Simulation summary

We ran HSE03 on a 2D sheet of 2H-SnS2 in P-3m1 (3 layers thick) and found that its ionization energy is 7.14 eV. In the lab, SnS2 (P-3m1) shows an ionisation energy of 6.44 eV (single crystal, 300 K, slight surface contamination, possible band bending, XPS).
When anti-CdCl2-type Cs2O (11-20) (d_slab = 18.6 Å) is calculated with BLYP, the ionization energy is 1.06 eV.
We ran DFT (PBE) on AlIn2P2As (11-20) in P3m1 (d_slab = 4.2 Å) and found that its ionization energy is 5.50 eV.
We ran DFT (PBE) on the (11-20) surface of Al2AsSb in R3m (10.6 Å film) and found that its ionization energy is 4.98 eV.
When SnSi2Ge3 (100) in I-4m2 (film thickness: 6.1 Å, termination: H) is calculated with DFT (PBEsol), the ionization energy is 4.46 eV.
We ran DFT (r2SCAN) on zinc-blende AlP (110) (d_slab = 5.8 Å) and found that its ionization energy is 5.79 eV.
We ran DFT (PBE) on the (11-20) surface of LuF3 in P-3m1 (7.7 Å film) and found that its ionization energy is 8.32 eV.
We ran PBE+D3(BJ) on ordered In0.5Ga0.5P (110) in Pmn2_1 (d_slab = 10.7 Å) and found that its ionization energy is 4.66 eV.
We ran PBE+D3(BJ) on GaCu2BS4 (100) in I-4 (d_slab = 5.1 Å) and found that its ionization energy is 5.61 eV.
We ran WC on a 2D sheet of CaH2O2 and found that its ionization energy is 4.93 eV.
When a 2D sheet of Sn3TeSe5 is calculated with DFT (r2SCAN) (remark: doubtful), the ionization energy is 6.02 eV.
We ran HSE03 on a 2D sheet of MoSSe in P-3m1 (3 layers thick) (remark: doubtful) and found that its ionization energy is 4.90 eV.
We ran DFT (PBE) on the (110) face of K4PtNiH4 (potassium platinum nickel hydride) in P4/mmm (d_slab = 5.7 Å) and found that its ionization energy is 2.14 eV.
When the (10-11) surface of A-type Lu2O3 in P-3m1 (10.9 Å film) is calculated with revPBE+D3, the ionization energy is 1.51 eV.
We ran DFT (PBEsol) on wurtzite ZnS (10-10) in P6_3mc (d_slab = 6.6 Å) and found that its ionization energy is 5.97 eV. In experiments on ZnS (phase not stated), the ionisation energy is 7.5 eV (photothreshold).
We ran PW91 on ZnCd3Se2Te2 (010) in Cm (d_slab = 8.9 Å) and found that its ionization energy is 5.52 eV.
When the (100) surface of BaLaGaO4 in I4mm (9.9 Å film) is calculated with DFT (PBE), the ionization energy is 4.36 eV.
We ran DFT (PBEsol) on a neutral Te vacancy (6-fold site) in a sheet of Sb2SSeTe (20-atom cell) (remark: doubtful) and found that its ionization energy is 5.05 eV.
We ran revPBE+D3 on a 2D sheet of BiSbI6 in R3 (2 layers thick) and found that its ionization energy is 5.80 eV.
When a 2D sheet of CdHgZn2Cl8 (cadmium mercury zinc chloride) is calculated with PBE+D4+U, the ionization energy is 7.56 eV.
We ran DFT (PBEsol) on the (110) surface of HfSnS4 in Imma (7.7 Å film) and found that its ionization energy is 6.18 eV.
We ran PBE+D3(BJ)-ATM on a 2D sheet of ordered InSe0.5S0.5 in P-3m1 (3 layers thick) (remark: doubtful) and found that its ionization energy is 5.86 eV.
We ran PBE+D3(BJ) on a 2D sheet of Janus SnSSe in P3m1 (4 layers thick) (remark: doubtful) and found that its ionization energy is 5.50 eV.
We ran HSE06@PBE on the (11-20) surface of Cd2SeTe in R3m (4.5 Å film) and found that its ionization energy is 6.01 eV.